DFT results

rVV10 gives HfTiZr4Sn4 in P4/m (in the unit cell of HfTiZr4Ga4) a theoretical band gap of 0.00 eV.